Simulation summary

[r²SCAN+U] Sr13Mn8O30 in P-1: G = 60 GPa, Young modulus = 152 GPa
[r²SCAN+rVV10] orthorhombic Al₂B₂Co₃ (111) in Cmmm, No. 65, non-spin-polarized: surface energy σ = 2.12 J/m2
[r²SCAN+rVV10] rhombohedral NbSeTe in R3m, No. 160 (remark: the magnetic order is undecided): largest site-resolved magnetic moment = 0.51 μB, saturation magnetic polarisation Js = 0.13 T, absolute DOS spin polarization at EF = 66 %, magnetic energy difference ΔE = E_other − EFM (lowest-energy other order) = 2 meV per magnetic atom
[r2SCAN meta-GGA] orthorhombic HoN₂Ta in Pnma, No. 62, neutral N monovacancy (remark: 4f moments left out): vacancy-induced change in total magnetic moment = 0.00 μB